Crystal & Symmetry & System & Theory & Remark & net spin moment [μB per atom] \\
\hline
Zn$_{3}$Cu$_{2}$O$_{5}$ & R3m & cell parameters taken from Cd$_{2}$Zn$_{3}$O$_{5}$ & PBE & - & 0.2 \\
Zn$_{2}$AuCo & P4/mmm & - & r2SCAN+rVV10 & - & 0.3 \\
Mn$_{2}$VTiB$_{2}$ & Fmm2 & - & PBEsol & - & 0.1 \\
Ni$_{8}$CoFe$_{2}$Mn & C2/m & uniaxial strain ε = -1% along [100] & PBE & - & 1.3 \\
CaMn2SbBi & P3m1 & - & PBEsol & - & 0.0 \\
NbHf$_{2}$TiO$_{8}$ & Pmmm & biaxial ε$_{∥}$ = +2.4%, (100) plane & LDA & doubtful: the smearing may have much effect on the result & 0.0 \\
VTiNb$_{2}$O$_{8}$ & C2/m & +4.5% shear, axes [010] and [001] & PBEsol & - & 0.2 \\
LiV2O4 & Fd-3m & started as Fd-3m & r2SCAN & - & 0.4 \\